Simulation summary

At the r2SCAN level, potassium octahydrotriborate (Cmcm) shows an electrons per atom (filled shells, K 3p) of 6.0, a band centre from the valence band top (filled shells, K 3p) of -11.80 eV, an electrons per atom (filled shells, B 2p) of 2.6, a band centre from the valence band top (filled shells, B 2p) of -2.16 eV, an electrons per atom (filled shells, H 1s) of 0.9 and a band centre from the valence band top (filled shells, H 1s) of -2.83 eV.